compound, space group, functional, result, expt.
CaTiO3, "R-3, rhombohedral", hybrid DFT (HSE06), computed direct band gap 5.43 eV, "CaTiO3 (orthorhombic perovskite, Pnma): smallest direct gap = 3.5 eV (Gamma-Gamma, approximate)"
ordered K0.5Na0.5BiTiO4, "P21, monoclinic", hybrid DFT (HSE06), computed direct band gap 4.09 eV, -
ordered AuGa0.5Al0.5O2, "P-3m1, trigonal", hybrid DFT (HSE06), computed direct band gap 2.65 eV; computed electronic band gap Eg with SOC included 1.33 eV; crystallographic density Dx 9.94 g/cm^3; decomposition energy ΔEd (compound minus competing phases) 45 meV per atom, -
Li16Zn8Al16Se37S2, P1, hybrid DFT (HSE06), computed direct band gap 3.21 eV; computed electronic band gap Eg with SOC included 3.16 eV, -
PdHfS2, P3m1, hybrid DFT (HSE06), computed direct band gap 1.57 eV, -
Na6LiAl3Ge2O12, "P2/m, monoclinic", hybrid DFT (HSE06), computed direct band gap 5.52 eV; computed electronic band gap Eg with SOC included 5.45 eV, -
Ca3Mg2As2Te2, "R-3m, rhombohedral", hybrid DFT (HSE06), computed direct band gap 2.72 eV; computed electronic band gap Eg with SOC included 1.83 eV, -
LiBe2InTe4, I-4, hybrid DFT (HSE06), computed direct band gap 2.04 eV; crystallographic density Dx 5.01 g/cm^3; decomposition energy ΔEd (compound minus competing phases) 28 meV per atom, -